F on O's site in amorphous In-Ga-Zn oxide (In:Ga:Zn = 1:1:2), at an O site originally bonded to Zn at 1.93 Å, Zn at 2.01 Å, In at 2.08 Å, Zn at 2.11 Å / DFT-HSE06 (remark: a learned potential made the glass; not checked against measurements; one site in one model) / (1+/1−) level's depth below the conduction band minimum: -0.29 eV